formula & method & proportion of the phonon thermal conductivity due to interband tunnelling at 300 K in r2SCAN [%] & mean relative phonon linewidth at 300 K (r2SCAN) [%] \\
\hline
kesterite SnFeAg$_{2}$S$_{4}$ & Boltzmann equation in r²SCAN & 10.04 & 3.7 \\